DFT results

TiAlGe (space group Cmcm), no spin | r2SCAN | volume 16 Å³ per atom
V2MgN4 (space group R-3m, rhombohedral) | r²SCAN+rVV10 | magnetic moment 0.0 μB per atom
Ni3CoMg4Si4 (space group Pm, monoclinic) | r2SCAN | magnetic moment 0.0 μB per atom
KSiBO4 (space group P31c, trigonal) | PBEsol | volume 12 Å³ per atom
CrCoF6 (space group P-1, triclinic) | r²SCAN+U | density 4.03 g/cm³ | energy above competing phases -1 meV/atom
CrCdF6 (space group R-3, rhombohedral), bands: r2scan | r2SCAN | width W of the frontier d bands 0.25 eV | strongest hopping in the frontier d bands 0.027 eV | spread of the frontier d orbitals' levels 0.03 eV
TlLi2 (space group Cmcm, orthorhombic) | r2SCAN | density 6.38 g/cm³ | energy above competing phases -8 meV/atom | cohesive energy 2.02 eV/atom | states at Fermi level 0.27 per eV per atom
Y2KSbTe2 (space group P-3m1, trigonal) | r2SCAN | formation energy -1.6 eV per atom